First-principles data

abstraction reaction SiHCl3 + Cl → SiCl3 + HCl in the gas phase; ωB97X-D3(BJ); Cl-H distance (new bond, second product): 1.28 angstrom; Mayer bond order (MBO) of the newly formed Cl–H bond in the second product: 0.99; Cl Hirshfeld charge (product 2): -0.13 e
reactant complex of the gas-phase oxidative addition Ru(acac)2(CO) + HCl → RuH(acac)2Cl(CO), singlet; acac: acetylacetonate; ωB97X-D3(BJ); length of the Cl–H bond that is cleaved in the reaction: 1.29 angstrom; Cl–H Mayer BO (bond cleaved in the reaction): 0.93; Ru–Cl separation for the bond created by the reaction: 2.46 angstrom; Mayer bond order of the new Ru–Cl bond made by the reaction: 0.46; Ru–H separation for the bond created by the reaction: 2.77 angstrom; Mayer bond order of the new Ru–H bond made by the reaction: 0.00
transition state of the gas-phase oxidative addition Mo(CH2CHCH2)Cp(CO) + HCl → MoH(CH2CHCH2)CpCl(CO), reaction path with spin multiplicity 1; ωB97X-D3(BJ); breaking Cl–H bond length: 1.30 angstrom; Mayer bond order of the scissile chlorine–hydrogen bond: 0.89; length of the forming Mo–Cl bond: 2.68 angstrom; forming-bond Mo-Cl Mayer BO: 0.38; length of the forming Mo–H bond: 2.53 angstrom; forming-bond Mo-H Mayer BO: 0.06
the transition state of the gas-phase oxidative addition IrCl(CO)2 + HCl → IrHCl2(CO)2, singlet path; ωB97X-D3(BJ); breaking Cl–H bond length: 1.53 angstrom; Mayer bond order of the scissile chlorine–hydrogen bond: 0.52; length of the forming Ir–Cl bond: 2.40 angstrom; forming-bond Ir-Cl Mayer BO: 0.56; length of the forming Ir–H bond: 1.72 angstrom; forming-bond Ir-H Mayer BO: 0.48